We ran r²SCAN on alpha-WO$_3$ in P4/nmm (+3% shear strain between [001] and [110]) and found that its lowest zone-center optical phonon frequency (negative if imaginary) is -173.3 cm-1.